Computed values

compound, space group, system, functional, remark, result
IrPtSi2, Pmc21, "(010) surface, 12.2 Å film", GGA-PBE, doubtful, density of electronic states g(E) within roughly 0.2 eV on either side of the Fermi level 0.210 states/eV per atom
Sc3LaN, Pm-3m, -, r2SCAN meta-GGA, -, density of electronic states g(E) within roughly 0.4 eV on either side of the Fermi level 1.056 states/eV per atom
HfNbCN, P-6m2, "(11-20) surface plane, 5.6 Å film", MACE-MPA-0 (machine-learned potential), -, surface energy per unit area 1.68 J m-2
Mg3Zn2CdTe6, P31m, -, TPSS, -, electron effective mass 0.13 m₀